Simulation summary

crystal; system; theory; remark; result
a 4-layer stack of InSe in AbbA CaaC AbbA BccB stacking; sites lettered from the bottom, anions in capitals; r2SCAN+rVV10; not checked against measurements; "interlayer adhesion energy per interface 14.88 meV/Å^2; electrostatic potential offset between vacuum plateaus (top minus bottom) -0.7 mV; P_2D (out of plane, positive upward) -0.006 pC/m"
5-layer stack of WS2 in AbA BcB CaC BcB AbA stacking; anion positions in capital letters, lowest atomic plane first; r2SCAN+rVV10; not checked against measurements; interlayer adhesion energy per interface 22.32 meV/Å^2
5-layer stack of MoS2 in AbA CaC AcA BaB AbA stacking; anion positions in capital letters, lowest atomic plane first; r2SCAN+rVV10; not checked against measurements; "interlayer adhesion energy per interface 22.24 meV/Å^2; electrostatic potential offset between vacuum plateaus (top minus bottom) 112.4 mV; P_2D (out of plane, positive upward) 0.995 pC/m"
4-layer stack of H-MoTe2 in AbA CaC AcA CaC stacking; anion positions in capital letters, lowest atomic plane first; r2SCAN+rVV10; not checked against measurements; "interlayer adhesion energy per interface 22.33 meV/Å^2; electrostatic potential offset between vacuum plateaus (top minus bottom) 51.7 mV; P_2D (out of plane, positive upward) 0.458 pC/m"
a 5-layer stack of BN in Ab Bc Ab Bc Ab stacking; sites lettered from the bottom, anions in capitals; DFT (LDA); "not checked against measurements; the LDA lacks long-range dispersion"; interlayer adhesion energy per interface 10.30 meV/Å^2
R-type WSe2 homobilayer switching from AbA BcB to AbA CaC stacking by interlayer sliding; ε_biaxial = +2%, registry given bottom first, anions in caps; rev-vdW-DF2; "not checked against measurements; sensitive to the choice of valence shells"; "interlayer binding energy Eb 21.98 meV/Å^2; sliding energy barrier 17.91 meV per unit cell; barrier height per unit area along the sliding path 1.826 meV/Å^2; maximum lateral force per unit area during interlayer sliding 476 MPa"